Computed values

hydroxylated wurtzite ZnO(0001), with 5.6 bridging OH per nm², surface Zn atom (bonded to 3 O, and to O of the adsorbate; 1.4 Å below the adsorbate-free surface's top heavy atom) beside the adsorbed product of the step O-SnMe(NMe2)2* + H2O → O-SnMe(NMe2)(OH)* + HNMe2 (earlier: SnMe(NMe2)3 binds at O-H and loses NMe2 as HNMe2), coverage 0.92 per nm² by r2SCAN ΔSCF on r2SCAN+rVV10 geometries (remark: its lab check passed, but had no case like this; the slab has an unscreened polarization field; the product may have lower forms) -> relaxation contribution to the Zn 2p3/2 chemical shift with respect to the substrate peak 0.10 eV